r2SCAN predicts that Rb$_{2}$MnS$_{2}$ [Ibam] has a net magnetic moment μ of 0.00 μ_B/atom.